DFT results

Crystal; Case; Theory; Remark; Cl 2p3/2 binding energy shift relative to Cl bonded to B in gas-phase BCl3 [eV]
a-SiO2 (4.1 F/nm²); "Cl atom (in BCl2; bonded to B; one of 2 alike) of reacted BCl3 (split into BCl2 (on O) and Cl (on Si)), surface coverage 0.69 nm⁻²"; PBEsol ΔSCF on r2SCAN+rVV10 geometries; "not checked against measurements; one small patch, and a learned potential made the glass; the surface is metastable, as it has a lower form; other products may be lower"; -0.61